First-principles data

rhombohedral Ca$_{2}$AgRh$_{3}$O$_{8}$ (R3m) by r2SCAN -> maximum integrated spin magnetization within an atomic sphere 0.31 μB
tetragonal La$_{2}$Co$_{3}$RuAs$_{4}$ (P$\bar{4}$m2) by r2SCAN -> maximum integrated spin magnetization within an atomic sphere 0.96 μB
hexagonal SrMn$_{3}$As$_{3}$ (P6$_{3}$/m) by r2SCAN -> maximum integrated spin magnetization within an atomic sphere 3.41 μB
triclinic Li$_{3}$Cr$_{2}$TiO$_{6}$ (P$\bar{1}$) by r2SCAN+U -> maximum integrated spin magnetization within an atomic sphere 2.39 μB
monoclinic CaFeF$_{5}$ (P2$_{1}$/c) by r2SCAN+U -> maximum integrated spin magnetization within an atomic sphere 4.03 μB, energy of the lowest competing magnetic order relative to the lowest altermagnetic order -0.2 meV per magnetic atom
rhombohedral LaFe$_{3}$(BO$_{3}$)$_{4}$ (R32) by r2SCAN+U -> maximum integrated spin magnetization within an atomic sphere 4.03 μB
cubic Ta$_{4}$Mn$_{2}$N (Fd$\bar{3}$m) by r2SCAN -> maximum integrated spin magnetization within an atomic sphere 2.39 μB, average spin splitting within 1 eV below the valence band maximum 0.048 eV, splitting between spin-up and spin-down bands averaged over the bottom 1 eV of empty states 0.034 eV, maximum spin polarisation of the current 25 %, energy of the lowest competing magnetic order relative to the lowest altermagnetic order 6.7 meV per magnetic atom
tetragonal Zr$_{4}$FeAu (P4/mcc) by r2SCAN -> maximum integrated spin magnetization within an atomic sphere 1.28 μB
tetragonal TaVIr$_{2}$ (P4/mmm) by r2SCAN -> maximum integrated spin magnetization within an atomic sphere 0.83 μB
Ag2CuF6 (P21/c) by r2SCAN+U -> maximum integrated spin magnetization within an atomic sphere 0.79 μB, energy of the lowest competing magnetic order relative to the lowest altermagnetic order -2.5 meV per magnetic atom
orthorhombic Zr$_{2}$CoSi (Pmc2$_{1}$) by r2SCAN -> maximum integrated spin magnetization within an atomic sphere 1.27 μB, energy of the lowest competing magnetic order relative to the lowest altermagnetic order -43 meV per magnetic atom
orthorhombic CrAu$_{6}$Al$_{2}$ (Fmmm) by r2SCAN -> maximum integrated spin magnetization within an atomic sphere 3.56 μB